Computed values

Crystal  Case  Functional  Remark  Dissociation energy at 0 K [eV]
gas-phase dissociation ReO(OMe)⁺ → Re(OMe)⁺ + O  -  ωB97M-V//ωB97X-D3(BJ)  not checked against measurements  6.13
the gas-phase dissociation WOCl4(C2H4)⁻ → WOCl3(C2H4) + Cl⁻  -  ωB97M-V//ωB97X-D3(BJ)  not checked against measurements  2.71
OH⁺ formation by elimination of neutral GeCl₃ from gas-phase GeCl₃(OH)⁺  -  ωB97M-V//ωB97X-D3(BJ)  not checked against measurements  5.87
F loss from GeF₂Cl₂⁺ to give GeFCl₂⁺ in the gas phase  -  ωB97M-V//ωB97X-D3(BJ)  not checked against measurements  1.93
gas-phase dissociation TaCl5(thf)⁻ → TaCl4(thf) + Cl⁻  thf: tetrahydrofuran  ωB97M-V//ωB97X-D3(BJ)  not checked against measurements  2.36
the gas-phase dissociation AlH3(NCMe)⁻ → AlH2(NCMe) + H⁻  NCMe: acetonitrile  ωB97M-V//ωB97X-D3(BJ)  not checked against measurements  3.14
gas-phase dissociation HfEt(NMe2)2⁺ (rearranged) → Hf(NMe2)2⁺ + C2H5  -  ωB97M-V//ωB97X-D3(BJ)  not checked against measurements  3.26
the gas-phase dissociation SeH(OiPr)⁻ → Se(OiPr) + H⁻  -  ωB97M-V//ωB97X-D3(BJ)  not checked against measurements  2.73
dissociation of gaseous Co(SiH₃)(CO)⁻ into Co(SiH₃)⁻ and CO  -  ωB97M-V//ωB97X-D3(BJ)  not checked against measurements; unsure, as CCSD(T) disagrees; spin-contaminated; a ground state's spin is unsure  1.76
the gas-phase dissociation AlCl(SMe)⁺ → Al(SMe)⁺ + Cl  -  ωB97M-V//ωB97X-D3(BJ)  not checked against measurements  4.31
gas-phase dissociation Ta(allyl)Cl4⁺ (rearranged) → TaCl4⁺ + allyl  -  ωB97M-V//ωB97X-D3(BJ)  not checked against measurements  0.69
Cl⁺ elimination from WCl₄⁺ in vacuum to yield WCl₃  -  ωB97M-V//ωB97X-D3(BJ)  not checked against measurements  8.53
the gas-phase dissociation Mo(NtBu)Cl⁺ → MoCl + NtBu⁺ (rearranged)  -  ωB97M-V//ωB97X-D3(BJ)  not checked against measurements  3.16
gas-phase reaction V(OH)⁻ → V + OH⁻  -  ωB97M-V//ωB97X-D3(BJ)  not checked against measurements; a ground state's spin is unsure  3.35
IrO₃⁻(g) → IrO₂⁻(g) + O(g)  -  ωB97M-V//ωB97X-D3(BJ)  not checked against measurements  3.92
gas-phase dissociation ZnEt(NMe2)⁺ → Zn(NMe2) + C2H5⁺  -  ωB97M-V//ωB97X-D3(BJ)  not checked against measurements; a structure keeps a stray imaginary mode  3.71
the gas-phase dissociation Si(SiMe3)F2⁺ → Si(SiMe3)F⁺ + F  -  ωB97M-V//ωB97X-D3(BJ)  not checked against measurements  6.14
gas-phase dissociation SiMe2(NHSiMe3)⁻ → SiMe2 + NHSiMe3⁻  -  ωB97M-V//ωB97X-D3(BJ)  not checked against measurements  2.90
H⁺ elimination from SiH(SH)⁺ in vacuum to yield Si(SH)  -  ωB97M-V//ωB97X-D3(BJ)  not checked against measurements  7.86
gas-phase dissociation PH(SiH3)⁺ (rearranged) → PH⁺ + SiH3  -  ωB97M-V//ωB97X-D3(BJ)  not checked against measurements  5.21
F loss from SiF(NH₂)⁺ to give Si(NH₂)⁺ in the gas phase  -  ωB97M-V//ωB97X-D3(BJ)  not checked against measurements  3.65
gas-phase fragmentation of the RuF₂⁻ anion to F⁻ and neutral RuF  -  ωB97M-V//ωB97X-D3(BJ)  not checked against measurements  3.72
gas-phase elimination of the OH⁻ anion from WF(OH)⁻ to leave WF  -  ωB97M-V//ωB97X-D3(BJ)  not checked against measurements  4.59
gas-phase dissociation As(SiH3)3⁺ → As(SiH3)2⁺ (rearranged) + SiH3  -  ωB97M-V//ωB97X-D3(BJ)  not checked against measurements  2.69